Calculated properties

1. low-cristobalite SiO₂ (101) facet terminated by single silanols at 4.9/nm², Cl atom (in CH3Cl3Ta; bonded to Ta; accepting an H bond from O; one of 3 alike) of the adsorbed product of the step O-TaCl4* + AlMe3 → O-TaMeCl3* + AlMe2Cl (earlier: TaCl5 binds at O-H and loses Cl as HCl), adsorbate coverage of 0.61 per nm²: HSE06 ΔSCF on r2SCAN+rVV10 geometries (remark: not checked against measurements; the product may have lower forms) Cl 2p3/2 binding energy shift relative to the average over inequivalent Cl atoms bonded to Ta in gas-phase TaCl₅ -1.00 eV
2. clean Ru(0001) surface, Cl atom (bonded to 3 Ru of the surface; one of 3 alike) of reacted GeCl4 (split into ClGe (on Ru) and 3 × Cl (on Ru)), adsorbate coverage of 0.99 per nm²: r2SCAN ΔSCF on r2SCAN+rVV10 geometries (remark: not checked against measurements; other products may be lower) Cl 2p3/2 core-level shift (CLS) from Cl bound to Ge in gas-phase GeCl₄ after conversion to the vacuum scale by adding the adsorbate-free surface's work function -2.69 eV, Cl 2p3/2 CLS in the initial-state approximation, relative to Cl bonded to Ge in gas-phase GeCl₄, after addition of the adsorbate-free slab's work function 0.45 eV, Cl 2p3/2 BE shift due to final-state effects, referenced to Cl bound to Ge in GeCl₄ vapor (WF of the adsorbate-free surface added to the BE) -3.14 eV
3. clean Rh(111) surface, Cl atom (bonded to 3 Rh of the surface) of reacted SiMeCl3 (split into CH3Cl2Si (on Rh) and Cl (on Rh)), adsorbate coverage of 1.01 per nm²: RPBE ΔSCF on r2SCAN+rVV10 geometries (remark: not checked against measurements; other products may be lower) core-level Cl 2p3/2 binding-energy shift (relative to Cl bonded to Si in gaseous SiMeCl3, after adding the adsorbate-free surface's work function) -2.49 eV
4. β-Si₃N₄(0001) termination carrying 6.0 NH₂ + 6.0 NH per nm², Cl atom (in AlCl2H5HfN3; bonded to Al; accepting 2 H bonds from N) of the adsorbed product of the step Hf-N-H* + AlCl3 → Hf-N-AlCl2* + HCl (earlier: HfCl4 binds at N-H and loses Cl as HCl, then NH3 replaces the grafted group's Cl with NH2, releasing HCl (three times)), adsorbate coverage of 0.67 per nm²: PBEsol ΔSCF on r2SCAN+rVV10 geometries (remark: not checked against measurements; the product may have lower forms) Cl 2p3/2 CLS vs. Al-bonded Cl in gas-phase AlCl₃ -3.73 eV